Computed values

sudburyite (PdSb) in P6_3/mmc, (11-20) face, 4.1-Å-thick slab by LDA => mean nearest-neighbour (NN) spacing 2.584 Å, distance between the top and bottom atomic planes of the slab 2.584 Å, minimum nearest-neighbour distance 2.584 Å
ordered Cd0.25Zn0.75O(010) surface in Cm, 8.3-Å-thick slab by PBE (remark: doubtful: it includes the strain energy of another functional's geometry) => surface energy per unit area 1.0 J m-2
Ti7WC4 in R3m, B substituting for C (next to 6 Ti), 1 in 8 by r2SCAN => ΔE_sub 1.4 eV
Al4Ba in I4/mmm, Zn_Al center (5-fold site), substituted fraction x = 1/20 by PET-MAD-S 1.6 (machine-learned potential) => ΔE_sub -0.1 eV